Computed values

TaNb2Mo3 in Cmmm was studied in r2SCAN, where its cell volume per atom equals 17 Å3/atom.
Within PBEsol, B$_{3}$InN$_{4}$ in P$\bar{4}$m2, no. 115 is found to have an enthalpy of formation of -0.6 eV per atom.